DFT results

- Al4RuOs [No. 12]: PET-MAD-S 1.6+D3(BJ) (machine-learned potential) formation energy -0.69 eV per atom
- SnZrS4 [No. 10]: r²SCAN (remark: doubtful: it includes the strain energy of another functional's geometry) formation energy -1.08 eV per atom
- YAl4N5 [Immm]: PET-MAD-S 1.6 (machine-learned potential) formation energy -1.36 eV per atom
- ordered Ge0.375Si0.625 [No. 8]: GGA-PBE (remark: doubtful: it includes the strain energy of another functional's geometry) formation energy 0.02 eV per atom
- PdK2F4 [No. 139]: GGA-PBEsol formation energy -2.09 eV per atom
- ordered ZnS0.6Se0.4 [No. 160]: GGA-PBE formation energy -0.75 eV per atom
- PbGeBr2I2 [No. 10], free-standing 2D crystal, 1L: LDA (remark: doubtful: it includes the strain energy of another functional's geometry) formation energy -0.93 eV per atom
- ordered SnSe1.25S0.75 [No. 1]: GGA-PBE (remark: doubtful: it includes the strain energy of another functional's geometry) formation energy -0.30 eV per atom